Computed values

formula  symmetry  case  theory  remark  result
Ba(OH)Br·2H2O  P4/nmm  -  r2SCAN+rVV10  -  mean on site force constant (Ba) 90 N/m; mean on site force constant (O) 435 N/m; mean on site force constant (H) 225 N/m; mean on site force constant (Br) 43 N/m
GaCuPt6  Fm-3m  -  PBEsol + SOC  -  electron phonon coupling lambda 0.62; three lowest branches share of lambda 26 %; superconducting temperature 2.0 K; superconducting temperature anisotropic 2.5 K; superconducting temperature by McMillan's formula 2.3 K; superconducting temperature by Allen and Dynes formula 2.3 K
CaSnO3  Pnma  holes  r2SCAN + SOC  -  Seebeck coefficient at 900 K (doping 1e+18 per cm³) 882 μV/K; Seebeck coefficient at 900 K (doping 1e+19 per cm³) 684 μV/K; Seebeck coefficient at 900 K (doping 1e+20 per cm³) 486 μV/K; Seebeck coefficient at 900 K (doping 1e+21 per cm³) 291 μV/K
Ga3Co5  Cmmm  -  r2SCAN  -  rms displacement along one axis at 0 K (Co) 0.040 Å; rms displacement along one axis at 0 K (Ga) 0.038 Å
Ag2B2Se3S  C2  -  r2SCAN  signs depend on the cell's orientation  Pockels coefficient (r41) -0.99 pm/V; Pockels coefficient (r22) -0.15 pm/V
Mo2CrTlO8  Pnma  -  r2SCAN+U  -  mean on site force constant (Tl) 28 N/m; mean on site force constant (Cr) 329 N/m; mean on site force constant (Mo) 948 N/m; mean on site force constant (O) 264 N/m
MgKP3O9  P-6c2  -  r2SCAN  signs depend on the cell's orientation  ions' part of the Pockels coefficient (r22) 0.02 pm/V
MgBa2B6O12  R-3  -  r2SCAN  -  rms displacement along one axis at 298 K (Ba) 0.091 Å; rms displacement along one axis at 298 K (Mg) 0.086 Å; rms displacement along one axis at 298 K (B) 0.088 Å; rms displacement along one axis at 298 K (O) 0.103 Å
Sn3GeO8  Immm  electrons  PBEsol on HSE06 bands  -  drift mobility at 300 K (a) 450 cm²/(V s); drift mobility at 300 K (b) 350 cm²/(V s); drift mobility at 300 K (c) 310 cm²/(V s)
Ca2In2S5  P-3m1  -  HSE06  -  electronic permittivity 4.87; refractive index 2.21; birefringence 0.004; reflectance below the gap 0.141; electronic polarisability 30.2 Å³ per formula unit
PbB2O3F2  P31m  at 600 K  r2SCAN  -  lattice thermal conductivity 4.5 W/(m K); isotopically pure lattice thermal conductivity 4.6 W/(m K); lattice thermal conductivity in 100 nm grains 3.5 W/(m K); lattice thermal diffusivity 1.3 mm²/s; isochoric heat capacity 3.35 MJ/(m³ K); heat capacity weighted anharmonic linewidth percent of frequency 2.6
Cu2BaSiTe4  I222  -  r2SCAN + SOC  The undoped crystal's own electrons and holes change the coefficient by 10 μV/K or more up to 10¹⁹ per cm³ at 300 K, up to 10¹⁹ at 600 K and up to 10²⁰ at 900 K, and the second set's often at heavier doping and lower temperature too. Those values, of which some even have their sign reversed, hang on the gap, and on giving electrons and holes the same relaxation time. r2SCAN usually makes a gap too narrow. HSE06 gives these bands a gap of 0.59 eV  undoped conductivity over relaxation time (c, 300 K) 0.21 ×10¹⁸ per Ω m s; undoped conductivity over relaxation time (c, 600 K) 1.2 ×10¹⁸ per Ω m s; undoped conductivity over relaxation time (c, 900 K) 2.6 ×10¹⁸ per Ω m s
IrPtZnO6  P-31c  -  r2SCAN  -  mean phonon frequency 375 cm-1; Debye temperature of the mean phonon frequency 720 K; widest phonon gap 96 cm-1; zero point energy 69.8 meV/atom; isochoric specific heat at 298 K 0.304 J/(g K)
Cu2BeSnSe4  I-4  -  HSE06 + SOC  -  undoped conductivity over relaxation time (600 K) 8e-05 ×10¹⁸ per Ω m s; undoped conductivity over relaxation time (900 K) 0.0062 ×10¹⁸ per Ω m s
BaTe2O6  Cmcm  at 600 K  r2SCAN  -  median speed (heat carriers along the best direction) 1.8 km/s; median lifetime (heat carriers along the best direction) 0.52 ps
Sr3Al4O9  P-1  holes  HSE06 + SOC  The holes are so heavy that they may hop rather than move in bands, which the calculation assumes  Seebeck coefficient at 300 K (doping 1e+18 per cm³) 750 μV/K; Seebeck coefficient at 300 K (doping 1e+19 per cm³) 551 μV/K; Seebeck coefficient at 300 K (doping 1e+20 per cm³) 353 μV/K; Seebeck coefficient at 300 K (doping 1e+21 per cm³) 158 μV/K
CuTa4Ge  I422  -  PBEsol + SOC  -  plasma energy (a) 2.8 eV; plasma energy (c) 4.4 eV
WSc6O12  R-3  -  r2SCAN  -  mean static permittivity 27.2; mean polar phonon 79 meV; mean phonon 47 meV
Al7BN8  Cm  -  r2SCAN  -  vibrational free energy (50 K) 102 meV/atom; vibrational free energy (100 K) 102 meV/atom; vibrational free energy (200 K) 99 meV/atom; vibrational free energy (298 K) 92 meV/atom; vibrational free energy (600 K) 41 meV/atom; vibrational free energy (1000 K) -77 meV/atom
gamma-tristrontium tungstate  -  positive charge carriers (holes)  HSE06  The holes are so heavy that they may hop rather than move in bands, which the calculation assumes  Seebeck coefficient at 300 K (doping 1e+18 per cm³) 732 μV/K; Seebeck coefficient at 300 K (doping 1e+19 per cm³) 534 μV/K; Seebeck coefficient at 300 K (doping 1e+20 per cm³) 334 μV/K; Seebeck coefficient at 300 K (doping 1e+21 per cm³) 127 μV/K
K2P2O5F2  C2/c  -  r2SCAN  -  electronic permittivity 2.10; ionic permittivity 2.36; refractive index 1.45; birefringence 0.035; reflectance below the gap 0.034; electronic polarisability 11.0 Å³ per formula unit
SnCaTeO6  P312  -  r2SCAN  -  rms displacement along one axis at 0 K (Ca) 0.048 Å; rms displacement along one axis at 0 K (Sn) 0.032 Å; rms displacement along one axis at 0 K (Te) 0.029 Å; rms displacement along one axis at 0 K (O) 0.055 Å
PdMgF6  R-3  -  r2SCAN  -  highest polar longitudinal frequency 676 cm-1
Sr5V3O12Br  P63/m  -  HSE06  -  electronic permittivity 3.27; refractive index 1.81; birefringence 0.009; reflectance below the gap 0.083; electronic polarisability 34.7 Å³ per formula unit